Calculated properties

compound; symmetry; case; functional; remark; γ_surf [J/m^2]
CrCoPt2; I4/mmm; (100) surface, 3.7 Å film; LDA; "not the ground state; doubtful: it includes the strain energy of another functional's geometry"; 3.10